Co6WNb in No. 187, neutral Co-site vacancy (site 2 of 2), 24 atoms per supercell by BEEF-vdW => density of states within about 0.4 eV of the Fermi level 0.951 states/eV per atom, spin polarisation near the Fermi level -12.84 %, largest spin moment on one atom 0.440 μB
Cu2Ba2SSe2 in No. 12, neutral Se-site vacancy, 28-atom cell, μ_i = μ_i(pure element) by PET-MAD-S 1.6 (machine-learned potential) => defect formation energy 3.9 eV
MnAg2F5 in No. 15, substitutional Hg impurity at the Ag site, 1 out of 8 by HSE06 => substitution energy 1.4 eV
KInO2 in P63/mmc by MACE-MPA-0+D3(BJ) (machine-learned potential) => lowest optical phonon at the zone centre (negative if imaginary) 51.75 cm⁻¹
Sc4SiTe3(100) slab in No. 139, d_slab = 5.7 Å by MACE-MPA-0 (machine-learned potential) => surface energy 0.4 J/m2
CaAu2Si2 in I4/mmm, (100) surface, 12.9 Å film by HSE12+SOC => theoretical band gap 0.0 eV
Cr3W in No. 225 by r2SCAN (remark: doubtful) => mean Fermi velocity 3.169 10⁵ m/s
Al8Ni2PtAg3Ir2 in No. 38 by r2SCAN => volume 14 Å³/atom
FePt2Ni6 in C2/m by PBEsol => net moment 0.8 μB/atom
HgZn2Te3 in Imm2 by HSE06 => theoretical band gap 1.3 eV
BaCuCrTe3 in P21/m, neutral Te interstitial, 24-atom cell by HSE06 => theoretical widest gap near the Fermi level 0.573 eV, theoretical gap between filled and empty levels 0.573 eV, net spin moment of the cell 12 μB, largest spin moment on one atom 3.485 μB
Cd4Mg3Se2Te5 in No. 1, substitutional Hg impurity at the Cd site (site 1 of 4), 1 out of 8 by rSCAN => theoretical widest gap near the Fermi level 1.498 eV, theoretical gap between filled and empty levels 1.498 eV
Cd3Zn4O7 in R3m, neutral Zn-on-Cd antisite (site 1 of 3), 42-atom cell, from the pure elements by AM05 (remark: doubtful: it includes the strain energy of another functional's geometry) => defect formation energy -1.1 eV
IrHf2(001) slab in No. 139, d_slab = 20.8 Å by MACE-MPA-0 (machine-learned potential) => surface energy 1.7 J/m2
Co4FeHf in No. 216, substitutional Au impurity at the Co site, 1 out of 16 by HSE06 => largest spin moment on one atom 3.363 μB
Ti2ZrGeO8 in No. 35 by r²SCAN+rVV10 => volume 11 Å³/atom
ZnRh4Hf2Sc in No. 166, substitutional Al impurity at the Zn site, 1 out of 4 by r²SCAN+D3(BJ)-ATM => substitution energy -0.6 eV
Ga8PAs4Sb3 in No. 8, neutral As-site vacancy (site 4 of 4), 32 atoms per supercell by r2SCAN => mean outward shift of the defect site's first shell of neighbours -0.114 Å, largest shift of a host atom 0.605 Å
Nb3Au in P4/mmm, (110) surface, 7.1 Å film by PBEsol => surface energy 2.2 J/m2
La5CS4 in No. 87 by MACE-MPA-0 (machine-learned potential) => elastic constant C44 27.34 GPa, Poisson's ratio (Hill average) 0.277, longitudinal speed of sound in a polycrystal 4.740 km/s, transverse speed of sound in a polycrystal 2.632 km/s, elastic Debye temperature 299.8 K
L12 ZnCu3(111) slab, d_slab = 4.2 Å by AM05 (remark: doubtful: it includes the strain energy of another functional's geometry) => surface energy 1.8 J/m2
H3CdSI3 in No. 1, 2D sheet, 1 monolayer by GAM (remark: doubtful) => ionization energy 5.7 eV
Cu3Au-type SnNi3, substitutional Ti impurity at the Sn site, Ti doping level: 25% by r2SCAN => density of states within about 0.4 eV of the Fermi level 0.710 states/eV per atom
CaCu3 in R-3m, (11-20) surface, 4.1 Å film by optB88-vdW (remark: doubtful) => density of states within about 0.2 eV of the Fermi level 0.364 states/eV per atom